Calculated properties

GaAl2Sb3 (Cc, monoclinic)
functional: r²SCAN+rVV10
isochoric specific heat at 298 K: 0.282 J/(g K)

SrCa2V2O8 (R-3, rhombohedral)
functional: r²SCAN
isochoric specific heat at 298 K: 0.619 J/(g K)

Ta2O5 (Pbam)
functional: r²SCAN
isochoric specific heat at 298 K: 0.295 J/(g K)

PbFe2(AsO4)2(OH)2 (C2/m, monoclinic)
functional: r²SCAN+U
isochoric specific heat at 298 K: 0.464 J/(g K)

SrSn(PO4)2 (C2/c, monoclinic)
functional: r²SCAN
isochoric specific heat at 298 K: 0.499 J/(g K)

rock-salt calcium polonide
functional: r²SCAN+rVV10
isochoric specific heat at 298 K: 0.195 J/(g K)

ZnInF3 (Pm-3m, cubic)
functional: r²SCAN
isochoric specific heat at 298 K: 0.487 J/(g K)

silver(I) tetrafluoroborate (Pnma, orthorhombic)
functional: r²SCAN
isochoric specific heat at 298 K: 0.558 J/(g K)

AgBi3S5 (C2/m, monoclinic)
functional: r²SCAN
isochoric specific heat at 298 K: 0.239 J/(g K)

Sr3MgPtO6 (R-3c, rhombohedral)
functional: r²SCAN
isochoric specific heat at 298 K: 0.387 J/(g K)

schaurteite (Ca3Ge(SO4)2(OH)6·3H2O)
functional: r²SCAN
isochoric specific heat at 298 K: 0.905 J/(g K)

copper hydroxyfluoride (P2_1/c, monoclinic)
functional: r²SCAN+rVV10
isochoric specific heat at 298 K: 0.651 J/(g K)